At the r2SCAN molecular dynamics level, the recoil ejection of HBr from the surface of monoclinic HfO2(-111), bare before 6.9 nm⁻² of HBr was added (HBr with no covalent bonds to the surface and its Br outermost, kicked as a whole along the outward normal with 0.3131 eV, 1.31 nm² cell, 0 K, single trajectory) shows a magnetic moment enclosed by the atom-centred spheres of the HBr at a simulation time of 61.3 fs of 0.00 μ_B, a magnetic moment enclosed by the atom-centred spheres of the HBr at a simulation time of 131.8 fs of 0.00 μ_B and a magnetic moment enclosed by the atom-centred spheres of the HBr at a simulation time of 220.3 fs of 0.00 μ_B.